Calculated properties

Q: What does DFT-PBEsol give for a neutral Sc vacancy (10-fold site) in Sc4CSb2 (I4/mmm) (35-atom cell)?
A: The DOS near EF (about ±0.4 eV) is 0.650 states/eV per atom.

Task: estimate the DFT-HSE06 result for a (100) slab of Pt2Pd2Ni5 (C2/m) (t_film = 20.8 Å).
Answer: DOS near EF (about ±0.2 eV) 0.285 states/eV per atom and maximum spin magnetic moment on a single atom 1.300 Bohr magnetons

Task: estimate the DFT-r2SCAN result for F_O (4-fold site) in T′-type La3Ni2O6 (sublattice concentration 1/18) (remark: doubtful: the cells may be in different spin or electronic states, so their differences needn't come from the stated change).
Answer: substitution energy E_sub -2.53 eV

Task: estimate the MACE-MPA-0 (machine-learned potential) result for Va_Pd× (site 2 of 3) in Ba2Pd4InSn3 (P-4m2) (30-atom simulation cell, with respect to the elemental phases).
Answer: ΔEf 1.18 eV